DFT results

Calculations on As1 Ge3 Pt2 Y2 in #71 with r2SCAN, from the Fermi surface yield a mean plasma frequency of 2.94 eV.